First-principles data

- SbAsSe<sub>3</sub> (space group Pnma): r²SCANh calculated E<sub>g</sub> 1.1 eV